Computed values

Task: estimate the DFT-r2SCAN result for a (11-20) slab of Ti₄AuInC₂ (P-6m2) (7.7-Å-thick slab).
Answer: work function 3.5 eV

Q: What does HISS give for Sc₃TiN₄ (Cmmm)?
A: The density of states within about 0.4 eV of the Fermi level is 0.155 states/eV per atom.

Task: estimate the DFT-r2SCAN result for the point defect Bi_Sn in ZnIn₂SnO₆ (R3) (1 in every 7 substituted).
Answer: substitution energy 3.0 eV

Q: What does DFT-PBEsol give for TiIr₂ (Pnma)?
A: The theoretical band gap is 0.0 eV.

Task: estimate the DFT-r2SCAN result for a (110) slab of LiMoOsAl (F-43m) (6.4-Å-thick slab).
Answer: surface energy 2.5 J/m²

Q: What does mBEEF give for Ca₄MgTeS₄ (Immm)?
A: The volume is 24 Å³ per atom.

Q: What does DFT-PBEsol give for the neutral point defect Va_Zn in Pt₉Zn₂Sn (P4/mmm) (24 atoms/cell)?
A: The density of states within about 0.4 eV of the Fermi level is 0.743 states/eV per atom.

Q: What does MACE-MPA-0 (machine-learned potential) give for Al substituting for Sn in ScPdCuSn (F-43m) (1 in 8)?
A: The substitution energy is -0.4 eV.